DFT results

RuTa₃ in P4/mmm, tetragonal by HSE06 -> electronic DOS in a window of about ±0.4 eV centered on the Fermi energy 0.320 states/eV per atom
InFe₂Zr₂ in P4/mbm, tetragonal, W at the Zr position (WZr), 1 in 12 by PBEsol -> electronic DOS in a window of about ±0.4 eV centered on the Fermi energy 0.953 states/eV per atom, degree of spin polarisation around E_F -21.03 %, M_tot per cell 15.03 μB, maximum atom-resolved spin moment 1.596 μB
Zr₃HfSe₆Te₂ in P3m1, trigonal, P at the Se position (PSe) (site 2 of 6), 1 in 18 by rVV10 -> electronic DOS in a window of about ±0.4 eV centered on the Fermi energy 0.222 states/eV per atom
In₁₂Se₁₅S in R3m, rhombohedral by r²SCAN+D3(BJ) -> electronic DOS in a window of about ±0.4 eV centered on the Fermi energy 0.169 states/eV per atom
MoZr₂Ti₂C₅ in R3m, rhombohedral, neutral Ti-on-Zr antisite defect (TiZr) (site 1 of 2), 40-atom cell by PBEsol -> electronic DOS in a window of about ±0.4 eV centered on the Fermi energy 0.266 states/eV per atom
La2Co3NiSi4 in P-4m2, neutral Co vacancy (site 1 of 3), 30-atom cell by r2SCAN (remark: doubtful) -> electronic DOS in a window of about ±0.4 eV centered on the Fermi energy 0.596 states/eV per atom, degree of spin polarisation around E_F 11.98 %, M_tot per cell 6.165 μB, maximum atom-resolved spin moment 1.195 μB
MnHf₆As₂ in P31m, trigonal by r2SCAN -> electronic DOS in a window of about ±0.4 eV centered on the Fermi energy 0.611 states/eV per atom, degree of spin polarisation around E_F -5.51 %, maximum atom-resolved spin moment 1.981 μB
VNb₂TaN₄ in P6̄m2, hexagonal by PBEsol (remark: doubtful: the average over energy may be far from the value at the Fermi level itself, and can even change the other way) -> electronic DOS in a window of about ±0.4 eV centered on the Fermi energy 0.180 states/eV per atom
Co₂Ru₄NbTa in P4/mmm, tetragonal, neutral Ta vacancy (VTa), 32-atom cell by PBEsol -> electronic DOS in a window of about ±0.4 eV centered on the Fermi energy 1.229 states/eV per atom
SnGe₂Si₅ in P3m1, trigonal, neutral Sn vacancy (VSn) (next to 3 Ge and 1 Si), 48-atom cell by HSE06 -> electronic DOS in a window of about ±0.4 eV centered on the Fermi energy 0.119 states/eV per atom
SrPt2O6 in P-31m, neutral O vacancy, 27-atom cell by SG4 -> electronic DOS in a window of about ±0.4 eV centered on the Fermi energy 0.738 states/eV per atom
Y5InGa2 in Fmmm, Hg substituting for In, 1 in 4 by r2SCAN -> electronic DOS in a window of about ±0.4 eV centered on the Fermi energy 0.836 states/eV per atom